DFT results

We ran RPBE ΔSCF on r2SCAN+rVV10 geometries on an O atom (bonded to C, and to Ru of the surface; accepting an H bond from O) of intact adsorbed acetylacetone (enol) on bare Ru(0001) slab (adsorbed at an areal density of 0.99/nm²) (remark: its lab check passed, but had no case like this) and found that its core-level O 1s binding energy (from the Fermi level, calibrated to one measured line) is 531.12 eV.